Relaxed structures from a DFT study of the aqueous cleavage of the Ta-O bond of TaO(OH)2-OTaO(OH)2 (a cluster model of Ta2O5) by HF; 4 further explicit waters

They can include metastable forms and fragments. Learned potentials proposed many of the starting structures.

The reactants' complex (1 F, 13 H, 11 O and 2 Ta atoms, singlet), relaxed in B3LYP-D4 in a continuum of water:
27
pbc="F F F"
O 1.39 1.215 -2.97
Ta 0.157 0.941 -1.498
O -1.428 1.326 -2.531
O 0.349 2.619 -0.641
O -0.711 -0.008 -0.07
Ta -1.267 -1.417 1.16
O -0.652 -2.586 -0.342
O -2.962 -0.483 1.428
O -2.029 -3 1.965
F 1.922 0.465 2.088
O 0.002 -1.06 2.497
O 0.238 -1.151 -2.281
O 0.997 2.902 1.909
O 1.984 0.262 -0.41
H -2.324 1.301 -2.163
H 0.572 2.782 0.325
H -3.038 0.426 1.098
H -2.519 -3.793 1.712
H 1.935 0.603 -3.485
H 0.799 -0.429 2.367
H 2.821 0.633 -0.73
H 1.048 -1.473 -2.706
H 1.341 1.983 2.074
H -0.058 -1.839 -1.602
H 0.217 2.991 2.477
H 1.99 0.335 0.607
H -0.774 -3.544 -0.28

The products' complex (1 F, 13 H, 11 O and 2 Ta atoms, singlet), relaxed in B3LYP-D4 in a continuum of water:
27
pbc="F F F"
O -1.435 0.279 1.097
Ta -1.313 -1.875 0.548
O 0.434 -1.737 1.342
O -2.328 -2.218 2.151
O -0.184 -1.075 -1.157
Ta 2.05 1.871 -0.008
O 2.844 3.455 0.819
O 0.785 1.563 1.51
O 2.111 -0.163 -0.115
F 3.707 1.679 -1.067
O 0.888 2.475 -1.205
O -1.151 -3.711 0.002
O -1.151 1.074 -2.322
O -2.792 -1.403 -0.614
H 1.18 -1.193 0.992
H -2.664 -1.546 2.762
H 1.135 1.236 2.354
H 2.895 -0.554 -0.528
H -2.033 0.842 0.581
H -0.6 -0.324 -1.681
H -2.853 -0.76 -1.335
H -1.799 -4.162 -0.561
H -0.428 1.664 -1.984
H -1.093 1.121 -3.289
H 3.646 3.412 1.361
H -0.578 0.798 1.251
H 0.725 -0.749 -0.904

An intermediate (1 F, 13 H, 11 O and 2 Ta atoms, singlet), relaxed in B3LYP-D4 in a continuum of water:
27
pbc="F F F"
O 0.712 2.429 0.458
Ta -0.863 0.998 1.331
O -1.938 2.586 1.775
O -2.003 -0.389 1.962
O 0.392 -0.295 0.522
Ta 1.423 -0.967 -0.922
O -0.263 -0.184 -2.204
O 0.446 -2.673 -0.995
O 2.926 -1.661 0.067
F 2.143 -1.387 -2.717
O 2.125 0.874 -1.211
O -1.648 1.174 -0.53
O -1.729 -2.778 0.763
O 0.165 1.263 2.963
H -2.539 3.04 1.168
H -1.929 -1.307 1.572
H 0.298 -3.236 -1.769
H 3.643 -1.117 0.425
H 0.343 3.21 0.015
H 2.475 1.207 -2.05
H 0.75 2.004 3.172
H -2.012 2.008 -0.86
H -0.951 -2.757 0.155
H -1.555 -3.516 1.367
H -0.888 0.379 -1.627
H 1.289 1.969 -0.218
H -0.81 -0.873 -2.613

An intermediate (1 F, 13 H, 11 O and 2 Ta atoms, singlet), relaxed in B3LYP-D4 in a continuum of water:
27
pbc="F F F"
O -1.096 -0.447 -1.671
Ta 0.43 -1.813 -0.849
O 2.072 -2.675 -0.258
O 0.272 -2.649 -2.608
O 0.634 -0.225 0.529
Ta 0.505 1.94 0.61
O -0.917 1.329 2.363
O 0.234 3.788 1.159
O 1.524 2.07 -0.843
F 1.841 1.679 2.034
O -1.242 1.756 -0.366
O 1.827 -0.324 -1.992
O -2.139 -1.008 1.921
O -0.732 -2.694 0.161
H 2.921 -2.41 -0.644
H -0.505 -3.172 -2.855
H 0.555 4.544 0.647
H 1.78 0.617 -1.659
H -1.226 0.449 -1.204
H -2.067 1.795 0.142
H -1.645 -1.629 1.334
H 1.694 -0.281 -2.952
H 0.582 -0.607 1.42
H -2.362 -1.523 2.71
H -1.377 0.446 2.246
H -1.041 -0.272 -2.624
H -0.523 1.316 3.249

An intermediate (1 F, 13 H, 11 O and 2 Ta atoms, singlet), relaxed in B3LYP-D4 in a continuum of water:
27
pbc="F F F"
O -0.007 -0.314 -2.246
Ta 0.228 1.418 -1.329
O 2.113 1.291 -1.109
O 0.189 2.312 -3.06
O 0.15 0.459 0.567
Ta 1.139 -1.299 1.366
O 2.003 -2.842 2.15
O -0.694 -1.841 1.916
O 0.974 -2.013 -0.402
F 1.156 -0.215 3.031
O 2.845 -0.355 0.932
O -1.969 1.097 -1.145
O -2.517 -1.232 -0.087
O -0.19 3.086 -0.437
H 2.52 0.731 -0.394
H 0.12 3.275 -3.13
H -1.07 -1.598 2.775
H 0.607 -1.517 -1.177
H -0.609 0.728 1.106
H 3.283 0.198 1.597
H -0.997 3.619 -0.417
H -2.469 1.778 -0.668
H -3.406 -1.325 0.287
H -2.227 0.206 -0.733
H -1.895 -1.452 0.651
H -0.831 -0.627 -2.648
H 1.551 -3.569 2.602

The products' complex (1 F, 13 H, 11 O and 2 Ta atoms, singlet), relaxed in B3LYP-D4 in a continuum of water:
27
pbc="F F F"
O 0.728 -0.239 -1.697
Ta -0.639 -1.519 -1.932
O 0.435 -2.996 -2.556
O -1.842 0.11 -0.966
O -0.14 -1.977 0.167
Ta 0.807 1.591 1.849
O 1.211 -0.385 1.634
O 2.594 1.702 2.663
O -1.066 1.071 1.301
F 0.002 1.555 3.649
O 1.274 1.754 -0.087
O -1.323 -0.914 -3.636
O -2.197 -2.592 -1.511
O 0.635 3.537 1.861
H 1.378 -2.923 -2.765
H -2.789 -0.074 -0.866
H -1.685 0.772 1.982
H -1.524 0.493 -0.077
H 0.951 4.188 1.219
H 2.119 -0.71 1.717
H -0.956 -0.148 -4.104
H 1.171 2.599 -0.548
H 0.96 0.519 -1.082
H -2.788 -2.604 -0.745
H -0.79 -2.433 0.722
H 0.398 -1.337 0.761
H 3.078 0.958 3.046

The reactants' complex (1 F, 13 H, 11 O and 2 Ta atoms, singlet), relaxed in B3LYP-D4 in a continuum of water:
27
pbc="F F F"
O 0.798 2.673 0.139
Ta -0.36 1.27 1.278
O -1.548 2.739 1.688
O -1.515 -0.196 1.902
O 0.655 0.018 0.288
Ta 0.899 -1.504 -0.959
O -0.789 -0.839 -1.852
O 2.178 -0.529 -1.96
O 2.107 -2.504 0.189
F 2.267 1.98 -1.622
O 0.706 -3.096 -2.103
O -0.719 -2.381 0.453
O -1.592 1.254 -0.606
O 0.729 1.463 2.85
H -2.159 3.311 1.204
H -2.374 -0.051 2.325
H 2.255 0.479 -1.849
H 1.921 -3.266 0.756
H 1.457 2.376 -0.663
H 0.024 -3.199 -2.782
H 1.487 0.899 3.07
H -0.421 -3.087 1.049
H -2.554 1.307 -0.495
H -1.388 0.43 -1.165
H -1.111 -1.677 1.036
H 0.506 3.588 0.016
H -1.457 -1.455 -2.184
